Calculated properties

Task: estimate the optB88-vdW//rev-vdW-DF2 result for the reaction NH2* + O* → NH* + OH* on the Ir(100) surface (remark: the same calculation in rev-vdW-DF2 missed its lab check; a lower minimum lies just before the saddle).
Answer: barrier height from the separately adsorbed reactants 0.33 eV

Q: What does optB88-vdW//rev-vdW-DF2 give for the reaction Rh(acac)(CO)2* + H* → Rh(CO)2* + Hacac* on Rh(100) (Hacac: acetylacetone (enol), acac: acetylacetonate) (remark: the same calculation in rev-vdW-DF2 missed its lab check; DFT didn't follow the whole path)?
A: The barrier height from the separately adsorbed reactants is 1.53 eV.